Simulation summary

Formula	Space group	Functional	Energy of mixing from InGaAlN3 and InGaAlP3 in the Pmm2 structure [meV/atom]
In2Ga2Al2PN5	C2	DFT-PBEsol	104.5